Within harmonic transition-state theory on rev-vdW-DF2, the reaction MoH2Cp2* → MoHCp2* + H* on Mo(110) precovered with 11.4 H per nm² (1.75 nm² cell) (remark: this method missed its lab check on clean surfaces' barriers; an adsorbed state may be short-lived; may be too fast, as any rise to the separated fragments isn't counted) is found to have a base-10 logarithm of the forward reaction rate constant in s⁻¹ at 200 °C of 9.5, a base-10 logarithm of the forward reaction rate constant in s⁻¹ at 300 °C of 10.2 and a base-10 logarithm of the forward reaction rate constant in s⁻¹ at 400 °C of 10.7.
Within harmonic transition-state theory on RPBE//rev-vdW-DF2, the conversion of adsorbed RuH2(PF3)4 and adsorbed hydrogen into adsorbed RuH(PF3)4 and adsorbed H2 on Ru(0001) (remark: an adsorbed state has a lower form, perhaps behind a barrier; only an estimate, as no saddle converged) is found to have a log₁₀(k1/s⁻¹), forward step, per site with θ = 1 for each adsorbed reactant, T = 200 °C of 6.2, a log₁₀(k1/s⁻¹), forward step, per site with θ = 1 for each adsorbed reactant, T = 300 °C of 7.3 and a log₁₀(k1/s⁻¹), forward step, per site with θ = 1 for each adsorbed reactant, T = 400 °C of 8.0.
Within harmonic transition-state theory on r2SCAN+rVV10//rev-vdW-DF2, the elementary step *IrCl(CO)3 + *AlH3 → *Ir(CO)3 + *AlH3Cl on the Ir(111) surface (remark: the same calculation in rev-vdW-DF2 missed its lab check on barriers; a bond is so stretched that an adsorbate may be little more than its pieces; the barrier may be far too high, as the path may not begin at the reactant's lowest pose; no saddle, as the path falls straight to the products) is found to have a log₁₀(k1/s⁻¹), forward step, per site with θ = 1 for each adsorbed reactant, T = 200 °C of 4.6, a log₁₀(k1/s⁻¹), forward step, per site with θ = 1 for each adsorbed reactant, T = 300 °C of 6.0, a log₁₀(k1/s⁻¹), forward step, per site with θ = 1 for each adsorbed reactant, T = 400 °C of 7.0 and a log₁₀(k_−1/s⁻¹), reverse step, per site with θ = 1 for each reacting adsorbate, T = 300 °C of -5.6.
Within harmonic transition-state theory on r2SCAN+rVV10//rev-vdW-DF2, Al–acac bond cleavage (Al(acac)* → Al* + acac*) on the Rh(211) facet (acac: acetylacetonate) (remark: the same calculation in rev-vdW-DF2 missed its lab check on barriers; the slab's lower magnetic state isn't used) is found to have a base-10 logarithm of the forward reaction rate constant in s⁻¹ at 200 °C of -5.4, a base-10 logarithm of the forward reaction rate constant in s⁻¹ at 300 °C of -2.1, a base-10 logarithm of the forward reaction rate constant in s⁻¹ at 400 °C of 0.2 and a log₁₀(k_−1/s⁻¹), reverse step, per site with θ = 1 for each reacting adsorbate, T = 300 °C of 4.3.
Within harmonic transition-state theory on r2SCAN+rVV10//rev-vdW-DF2, the reaction Ti(N(CH3)2)3* → Ti(N(CH3)2)2* + N(CH3)2* on Si-terminated C49-TiSi2(021) (axes a < c < b) (remark: the same calculation in rev-vdW-DF2 missed its lab check on barriers) is found to have a base-10 logarithm of the forward reaction rate constant in s⁻¹ at 200 °C of 10.7, a base-10 logarithm of the forward reaction rate constant in s⁻¹ at 300 °C of 11.1, a base-10 logarithm of the forward reaction rate constant in s⁻¹ at 400 °C of 11.3 and a log₁₀(k_−1/s⁻¹), reverse step, per site with θ = 1 for each reacting adsorbate, T = 300 °C of 5.4.
the elementary step SiCl2F2* + * → SiClF2* + Cl* on NiSi2(111) with Si termination was studied in harmonic transition-state theory on rev-vdW-DF2 (remark: this method missed its lab check on barriers), where its base-10 logarithm of the forward reaction rate constant in s⁻¹ at 200 °C equals 5.7, its base-10 logarithm of the forward reaction rate constant in s⁻¹ at 300 °C equals 6.8, its base-10 logarithm of the forward reaction rate constant in s⁻¹ at 400 °C equals 7.6, its log₁₀(k_−1/s⁻¹), reverse step, per site with θ = 1 for each reacting adsorbate, T = 300 °C equals -0.6 and its log10 of the reactive sticking probability at 300 °C equals -6.8.
Within harmonic transition-state theory on rev-vdW-DF2, Ir(CH2CHCH2)2* → Ir(CH2CHCH2)(CH2CHCH)* + H* on Al/Ir-terminated IrAl(110) (remark: this method missed its lab check on barriers; a bond is so stretched that an adsorbate may be little more than its pieces) is found to have a base-10 logarithm of the forward reaction rate constant in s⁻¹ at 200 °C of 12.6, a base-10 logarithm of the forward reaction rate constant in s⁻¹ at 300 °C of 12.6 and a base-10 logarithm of the forward reaction rate constant in s⁻¹ at 400 °C of 12.6.
C2H6(ads) → C2H5(ads) + H(ads) on Si-terminated RhSi(011) (MnP type, axes b < a < c) was studied in harmonic transition-state theory on optB88-vdW//rev-vdW-DF2 (remark: the same calculation in rev-vdW-DF2 missed its lab check on barriers), where its base-10 logarithm of the forward reaction rate constant in s⁻¹ at 200 °C equals -0.5, its base-10 logarithm of the forward reaction rate constant in s⁻¹ at 300 °C equals 1.6, its base-10 logarithm of the forward reaction rate constant in s⁻¹ at 400 °C equals 3.0, its log₁₀(k_−1/s⁻¹), reverse step, per site with θ = 1 for each reacting adsorbate, T = 300 °C equals -0.1 and its log10 of the reactive sticking probability at 300 °C equals -9.8.
the reaction CH2C* → CH2* + C* on Si-terminated hexagonal MoSi2(10-11) was studied in harmonic transition-state theory on rev-vdW-DF2 (remark: this method missed its lab check on barriers; no saddle was found on the path), where its base-10 logarithm of the forward reaction rate constant in s⁻¹ at 200 °C equals -2.9, its base-10 logarithm of the forward reaction rate constant in s⁻¹ at 300 °C equals 0.0, its base-10 logarithm of the forward reaction rate constant in s⁻¹ at 400 °C equals 2.1 and its log₁₀(k_−1/s⁻¹), reverse step, per site with θ = 1 for each reacting adsorbate, T = 300 °C equals 0.0.
Within harmonic transition-state theory on optB88-vdW//rev-vdW-DF2, the reaction SiCl2N(C(CH3)(NCH(CH3)2))(CH(CH3)2)* → SiClN(C(CH3)(NCH(CH3)2))(CH(CH3)2)* + Cl* on Ni/Si-terminated NiSi(111) (remark: the same calculation in rev-vdW-DF2 missed its lab check on barriers; the barrier may be too low, as DFT didn't follow the whole path) is found to have a base-10 logarithm of the forward reaction rate constant in s⁻¹ at 200 °C of 9.0, a base-10 logarithm of the forward reaction rate constant in s⁻¹ at 300 °C of 9.6 and a base-10 logarithm of the forward reaction rate constant in s⁻¹ at 400 °C of 10.0.